- Ca1 Co1 O7 V2 (P2_1): PBE+U magnetic moment per atom 0.5 μB/atom
- F5 Gd3 O1 S1 (Pm): PBE+U magnetic moment per atom 2.1 μB/atom
- alpha-Co2Si, spins ferromagnetic: r2SCAN meta-GGA magnetic moment per atom 0.5 μB/atom
- Be1 Co2 O3 (Imm2), -3% biaxial strain in the (001) plane: DFT (PBE) magnetic moment per atom 0.0 μB/atom